With r2SCAN meta-GGA, we obtain for HfAuCuZn in F4̄3m a N(E) within ~0.2 eV of E_F of 0.340 states/eV per atom and a mean Fermi speed of 6.264 10⁵ m/s.
With HSE06 hybrid DFT, we obtain for Ag₂SnSTe₂ in P3m1 a N(E) within ~0.2 eV of E_F of 0.475 states/eV per atom.
Calculations on BaSrPdZn in R3m with DFT-LDA yield a N(E) within ~0.2 eV of E_F of 0.696 states/eV per atom.
With r2SCAN meta-GGA, we obtain for ZrNbN₂ in Pmmn a N(E) within ~0.2 eV of E_F of 0.399 states/eV per atom.
Calculations on La2OsPd in Amm2 with OFR2 yield a N(E) within ~0.2 eV of E_F of 0.411 states/eV per atom and a mean Fermi speed of 3.712 10⁵ m/s.
Calculations on CaRuNiGa₂ in I4̄m2 with HSE06 hybrid DFT yield a N(E) within ~0.2 eV of E_F of 0.171 states/eV per atom, a G_H of 43.11 GPa, an E_VRH of 110.8 GPa, an elastic stiffness constant C11 of 156.0 GPa, an elastic stiffness constant C12 of 51.92 GPa and an elastic stiffness constant C13 of 58.27 GPa.
With r2SCAN meta-GGA, we obtain for Ba4SnP in P4/mmm a N(E) within ~0.2 eV of E_F of 0.592 states/eV per atom, an orientationally averaged unscreened plasma frequency of 1.825 eV, a Drude plasma frequency for light polarized in the basal plane of 1.745 eV, an intraband plasma frequency ω_p (E ∥ c) of 1.975 eV, a product of resistivity and electron mean free path, averaged over directions of 45.90 10⁻¹⁶ Ω m² and a ρλ figure of merit for basal-plane transport of 48.12 10⁻¹⁶ Ω m².
With DFT (PBEsol), we obtain for Pt2CuIn in Pmmm a N(E) within ~0.2 eV of E_F of 0.259 states/eV per atom, a mean Fermi speed of 8.906 10⁵ m/s, a G_H of 62.70 GPa, an E_VRH of 170.1 GPa, an orientationally averaged unscreened plasma frequency of 6.293 eV and a product of resistivity and electron mean free path, averaged over directions of 12.08 10⁻¹⁶ Ω m².
With DFT (PBEsol), we obtain for LuCo₂Ge₂ in I4/mmm (uniaxial strain ε = -1.5% along [001]) a N(E) within ~0.2 eV of E_F of 0.654 states/eV per atom, a strain energy per atom of 1.833 meV/atom and a uniaxial stress (+ tensile, − compressive) of -2.316 GPa.
With rev-vdW-DF2, we obtain for Ta₄GeSn₃ in P4̄3m (remark: doubtful) a N(E) within ~0.2 eV of E_F of 1.013 states/eV per atom.
With DFT (PBEsol), we obtain for Ti3GaC in Cmcm (-2.4% uniaxial strain along [001], other dimensions held) a N(E) within ~0.2 eV of E_F of 0.677 states/eV per atom, a strain energy per atom of 8.876 meV/atom and a uniaxial stress (+ tensile, − compressive) of -8.899 GPa.
With HISS, we obtain for LaScS2 in P4/mmm (on the lattice of LaYS2) a N(E) within ~0.2 eV of E_F of 0.551 states/eV per atom and a mean Fermi speed of 6.679 10⁵ m/s.
Calculations on LaAuSn in P6₃mc with OFR2 (remark: doubtful: the average over energy may be far from the value at the Fermi level itself, and can even change the other way) yield a N(E) within ~0.2 eV of E_F of 0.218 states/eV per atom.
With r2SCAN meta-GGA, we obtain for PdGa₇ in Fm3̄m a N(E) within ~0.2 eV of E_F of 0.380 states/eV per atom.
With AM05, we obtain for TiFeCoGa in F4̄3m a N(E) within ~0.2 eV of E_F of 0.193 states/eV per atom and a mean Fermi speed of 2.372 10⁵ m/s.
Calculations on TiCu4Al in Cmmm with MS-PBEl yield a N(E) within ~0.2 eV of E_F of 0.280 states/eV per atom.